Computed values

According to DFT-HSE06, P-vacancy-assisted migration of P-site Se in zinc blende InP (q = 0) has a migration barrier for 3D diffusion of 2.31 eV and an energy of the highest saddle point for an impurity jump of 1.78 eV.
According to r²SCAN+U, the (001) surface of Y4MgV3O12 (P-1) (ending in 1.5 O (out of 2 O) over MgV, from the bulk band edges) has an E_vac − E_VBM of 4.2 eV.